formula	case	method	remark	C 1s BE (vs. E_vac of the adsorbate-free surface, one-point calibration to experiment) [eV]
α-cristobalite SiO2(101) with 4.9 single silanols per nm²	C atom (in C4H10GaO3; bonded to 3 H and C; one of 2 alike) of the adsorbed product of the step O-GaEt2* + O3 → O-GaEt(OOOEt)* (earlier: GaEt3 binds at O-H and loses Et as C2H6), coverage 0.61 per nm²	r2SCAN ΔSCF on r2SCAN+rVV10 geometries	its lab check passed, but had no case like this; the product may have lower forms	290.05